Simulation summary

When an O atom (bonded to 2 In and 2 Zn; 3.79 Å from the defect) at interstitial H (charge -1; as H on metal; nearest metals Zn at 1.7 Å, In at 1.8 Å, Zn at 2.8 Å, In at 2.8 Å and Ga at 2.9 Å) in amorphous form of InGaZnO4 is calculated with HSE06 on r²SCAN geometries (remark: such values missed their lab check; a learned potential made the glass; usually not the lowest form at this charge), the oxygen-17 quadrupolar coupling C_Q is 3.90 MHz.